reaction Ru(MeCp)2(g) + 17 CH3CH2OH(g) → Ru(s) + 17 CH3CHO(g) + 12 CH4(g) | RPBE//rev-vdW-DF2 (remark: this method missed its lab check, putting depositions too far uphill) | reaction energy (electronic) -1.17 eV | ΔG at 200 °C with each gas at 1 bar -11.36 eV | ΔG at 300 °C with each gas at 1 bar -13.07 eV | ΔG at 400 °C with each gas at 1 bar -14.78 eV
balanced reaction Mo(C₆H₆)(CO)₃(g) + 6 HCOOH(g) ⟶ Mo(s) + 9 H₂(g) + 15 CO(g) | optB88-vdW//rev-vdW-DF2 (remark: this method missed its lab check, putting depositions too far uphill) | reaction energy (electronic) 16.14 eV | ΔG at 200 °C with each gas at 1 bar 2.14 eV | ΔG at 300 °C with each gas at 1 bar -0.25 eV | ΔG at 400 °C with each gas at 1 bar -2.64 eV